When CH3C(CH3)NC(CH3)O adsorbed on Cu(111) is calculated with r²SCAN+rVV10//rev-vdW-DF2 (remark: the same calculation in rev-vdW-DF2 missed its lab check), the adsorption energy (negative if bound) is -1.29 eV and the formation energy (against CH4(g), NH3(g), H2O(g) and H2(g)) is 5.09 eV.
When the gas-phase ion-pair formation e⁻ + MnH(CO)4 → Mn(CO)4⁺ + H⁻ + e⁻ is calculated with r²SCAN-D4//ωB97X-D3(BJ) (remark: not checked against measurements; a ground state's spin is unsure), the thermochemical threshold energy at 0 K is 9.94 eV.
We ran DLPNO-CCSD(T)/CBS//B3LYP-D4 plus ωB97M-V/SMD solvation with no outer waters on the formation of [Ti(NH3)(OH)4] from [Ti(OH)4(H2O)2] and NH3 in aqueous solution with release of 2 H2O (remark: not checked against measurements, and ωB97M-V/SMD's mean absolute error on binding constants is 8.1 log units) and found that its log10 of the equilibrium constant at 25 °C is 5.9.
We ran RPBE//rev-vdW-DF2 on the reaction CH2NH* → CH2* + NH* on Mo(321) and found that its activation barrier from the adsorbed reactant is 0.83 eV and its energy of the transition state relative to the gas-phase reactant is -1.02 eV.
When hcp Ru(11-20) with a thin SiOCH capping layer generated by melt-quench (layer with 58 atoms nm⁻², mean of 2 structures, cell cross-section 80 Å²) is calculated with r2SCAN (remark: not checked against measurements; a learned potential made the layer; some of the deposited atoms didn't stay), the fraction of reflected electrons that keep their in-plane wavevector is 0.49 and the fraction of electrons reflected into another band is 0.56.
We ran ωB97M-V//ωB97X-D3(BJ) on the gas-phase dissociative electron attachment e⁻ + CrOF → CrO + F⁻ (remark: not checked against measurements) and found that its thermochemical threshold energy at 0 K is 2.26 eV.
We ran r²SCAN+rVV10 on rescaled rev-vdW-DF2 geometries on atomic chlorine on Pd(111) (Cl at its most stable site, 1.7 atoms/nm²) (remark: the same calculation in rev-vdW-DF2 missed its lab check on pure metals) and found that its adsorption energy (Cl taken from gaseous HCl minus ½ H2, negative if exothermic) is -1.15 eV.
When OH adsorbed on hydroxylated anatase TiO2(001), with 4.7 terminal OH per nm² (undissociated, 0.78 molecules/nm²) is calculated with r²SCAN+rVV10 (remark: the real surface's reconstruction is left out), the shortest bond from adsorbate O to surface Ti is 2.19 Å and the largest change in O-H bond length on adsorption is -0.001 Å.